According to GGA-PBEsol, Cu2AgScF8 in I-4, No. 82 has a magnetic moment of 0.17 μB/atom.

At the rVV10 level, C5H4N2O3Se2 in P-1 shows a volume of 11.7 Å³ per atom.

At the rVV10 level, C6H4BrNO2 in P1 (at 2 GPa) shows a volume of 10.4 Å³ per atom.

At the HISS level, CaBaO2 in P4/mmm, No. 123 shows a theoretical E_g of 4.14 eV.

At the HSE06 level, Cs3SbF6 in R3, No. 146 (lattice parameters set to Rb3SbF6 values) shows a CBM effective mass of 1.19 m_0.

According to N12, Cr6FeCoB4 in Amm2 has an electronic density of states near the Fermi level (within about 0.4 eV) of 0.813 states/eV per atom.

At the LDA level, indium monosulfide (InS) in Fm-3m, No. 225 (under 1.5 GPa) shows an electronic density of states near the Fermi level (within about 0.2 eV) of 0.490 states/eV per atom and an average v_F of 7.891 10⁵ m/s.

According to LDA, tellurium (Te) in P41, No. 76 has a bulk modulus B of 24 GPa. When Te (hexagonal, P3121) is measured, the bulk modulus is 23.02 GPa.

According to SCAN, VPtS4 in P-3m1 has a largest single-site spin moment (m_max) of 1.303 μB.

According to r²SCAN, MoTiNb2 in P4/mmm, No. 123 (uniaxially strained by +1% along [001]) has a volume of 17.2 Å³ per atom.

According to LDA, Zr3Sr2O8 in C2/m, No. 12 (under 8 GPa) has a CBM effective mass of 1.18 m_0.

According to SevenNet-l3i5 (machine-learned potential), Ni4Hf8As3P in Cm, No. 8 (+1.5% (001) biaxial strain) has a volume of 17.2 Å³ per atom.

At the r²SCAN level, MgPb3Se2Te2 in R3m (-3% biaxial strain in the (10-10) plane) shows a CBM effective mass of 0.24 m_0.

At the TM level, Ga2ZnTi in P4/mmm, No. 123 shows a theoretical E_g of 0.00 eV.

At the r²SCAN level, AlIn7Sb8 in Pmm2, No. 25 (uniaxially strained by -3% along [001]) shows a theoretical E_g of 0.00 eV.

At the GGA-PBEsol level, Ru5Co3PtNi in P4mm (on the lattice of Fe5Co3PtNi) (remark: doubtful) shows an electronic density of states near the Fermi level (within about 0.2 eV) of 1.242 states/eV per atom and a spin polarization around the Fermi energy of -15.17 %.